Calculated properties

crystal	case	functional	remark	quadrupole coupling C_Q of ¹¹⁵In [MHz]
non-crystalline InGaZnO₄ formed by cooling at 270 kelvin per picosecond	In atom (bonded to 6 O at 2.09 to 2.36 Å), defect-free, quenched sample 7	LAK on r2SCAN geometries	such values missed their lab check, which had only other elements; a learned potential made the glass	108